compound	system	theory	remark	result
inward diffusion of N at the Si/Ti-terminated TiSi(210) surface	axes b < c < a, 1.0 N atoms/nm², from its most stable site up to 2.15 Å deep to that 2.15 to 4.3 Å deep	RPBE on rescaled rev-vdW-DF2 geometries	not checked against measurements	overall barrier height excluding zero-point energy 1.36 eV
α-AlF3(11-20)	ligand transfer F* + HI → I* + HF, which hands I to a top Al atom (originally bonded to 5 F), 1.39 nm² cell	ωB97M-V//r2SCAN+rVV10	r2SCAN+rVV10 missed its lab check on barriers; a more strongly bound state lies off this path	overall activation barrier including product desorption (maximum energy increase from any state to a subsequent one) 0.95 eV